Calculated properties

| crystal | space group | system | method | nearest-neighbour Er–P distance, charge state 0 [angstrom] | off-center distance of the Er dopant, charge state 0 [angstrom] |
|---|---|---|---|---|---|
| cubic AlGa3P4 | No. 215 | Er-for-Ga substitution, an ordered alloy | HSE06 hybrid DFT | 2.64 | 0.03 |